First-principles data

trigonal RbK3Na2Sb2 (P3m1)
functional: HSE06
remark: without LO-TO splitting
maximum zone-center phonon frequency (no LO-TO splitting): 149 cm⁻¹